Calculated properties

| Crystal | Space group | Theory | Remark | Result |
|---|---|---|---|---|
| tetragonal Mg2ZrIn | P4/mmm | SOGGA11 | - | elastic constant C13 30.01 GPa; elastic constant C33 98.78 GPa; elastic constant C44 45.85 GPa; Poisson's ratio (Hill average) 0.222; longitudinal speed of sound in a polycrystal 4.854 km/s; transverse speed of sound in a polycrystal 2.902 km/s |
| Ti2Pt2GePb | R3m | rev-vdW-DF2 | - | formation energy -0.61 eV/atom |
| monoclinic Y6P3TeS2 | C2/m | DFT (LDA) | doubtful: it includes the strain energy of another functional's geometry | energy of mixing from Y2PTe and Y2PS in the R-3m structure 34.72 meV/atom |
| rhombohedral ScSb2InO6 | R3 | DFT-r2SCAN | doubtful | calculated band gap 3.85 eV |